{"compound": "ScVTe₂O₈", "space_group": "P2₁/c", "method": "r2SCAN+rVV10 with HSE06 band edges", "remark": "only lower bounds", "n-type pinning energy below the conduction band minimum [eV]": 0.63}
{"compound": "Na₃Sn₂ClF₆", "space_group": "R3̄c", "method": "r2SCAN with HSE06 band edges", "n-type pinning energy below the conduction band minimum [eV]": 1.12}